Simulation summary

| formula | symmetry | case | experiment | functional | remark | result |
|---|---|---|---|---|---|---|
| Cs4RbCuSb2 (cesium rubidium copper antimonide) | R-3m | - | - | GLLB-SC | - | hole mass (harmonic mean over directions) 1.222 m_e |
| Mg3CrN4 (magnesium chromium nitride) | C2/m | - | - | HLE16 | doubtful | hole mass (harmonic mean over directions) 1.497 m_e |
| Ag2AlGaO4 | R-3m | - | - | GGA-PBEsol | doubtful | hole mass (harmonic mean over directions) 0.714 m_e |
| CdTiN2 | Pna21 | - | - | r²SCAN | - | hole mass (harmonic mean over directions) 1.183 m_e |
| C2N2Se3 | Pnma | at 2 GPa | - | rVV10 | doubtful | hole mass (harmonic mean over directions) 1.057 m_e |
| 2H-elemental silicon | - | +1.5% shear strain between [0001] and [1-100] | unstrained Si (phase not stated): hole mass = 0.16 m_e (lowest hole mass) | r²SCAN | - | hole mass (harmonic mean over directions) 0.261 m_e; energy relative to the unstrained cell 0.758 meV/atom; shear stress 0.804 GPa |
| LiS | P63/mmc | +4.5% biaxial strain in the (0001) plane, other dimensions held | - | GGA-PBEsol | doubtful | hole mass (harmonic mean over directions) 0.810 m_e |
| CsCdCO3F | P-6m2 | - | - | r²SCAN | doubtful | hole mass (harmonic mean over directions) 5.195 m_e |
| C4H8N10O8 | P-1 | at 1 GPa | - | SOGGA | doubtful | hole mass (harmonic mean over directions) 5.213 m_e |
| In3Ga3S2Te4 | Cm | - | - | rev-vdW-DF2 | - | hole mass (harmonic mean over directions) 0.599 m_e |
| HfSn2SiO8 | Pmm2 | - | - | GGA-PBEsol | - | hole mass (harmonic mean over directions) 1.929 m_e; energy relative to the Immm order 19.03 meV/atom |
| SrAl2TiO6 (strontium aluminum titanium oxide) | R32 | on the lattice of SrAl2ZrO6 | - | LDA | - | hole mass (harmonic mean over directions) 1.072 m_e |